Calculated properties

Crystal  Space group  Case  Theory  Bulk modulus [GPa]
SrPtSi3  I4mm  -  PET-OMat-S (machine-learned potential)  96
intermetallic Ti3Nb2Mo2  C2/m, no. 12  -  MACE-MPA-0 (machine-learned potential)  147
tantalum cobalt silicide (Ta2Co3Si)  P63/mmc, no. 194  -  GGA-PBEsol  268
tantalum palladium antimonide (Ta2PdSb3)  P-4m2, no. 115  on the lattice of Hf2PdSb3  r²SCAN  94
ordered Mg0.4Hg0.4Zn0.2Se  Imm2, no. 44  -  GGA-PBEsol  52
intermetallic Ni2PtAl3  P3m1, no. 156  -  GGA-PBEsol  156
titanium gallium nitride (Ti7GaN2)  Fm-3m, no. 225  -  MACE-MPA-0 (machine-learned potential)  146
intermetallic TaIrNi2  P4/mmm, no. 123  on the lattice of TaCoNi2  GGA-PBEsol  417
intermetallic Sc2ZrCo3  P4/mmm, no. 123  -  GGA-PBEsol  132
manganese aluminum tin oxide (MnAl2SnO6)  R3, no. 146  -  GGA-PBEsol  189
ZnInGaSnN4  Aem2  Cm order with 100% unlike pairs  PET-OMat-S (machine-learned potential)  135
Nb3Ru4In  R-3m  -  r²SCAN  225
lithium vanadium oxide (Li7VO6)  R3, no. 146  -  PET-OMat-S+D3(BJ) (machine-learned potential)  106
WAsS5  C2/c, no. 15  -  GGA-PBEsol  33
HfV3C3Si  R3m, no. 160  -  MACE-MPA-0 (machine-learned potential)  199
intermetallic PtCu6  R-3, no. 148  -  HSE  145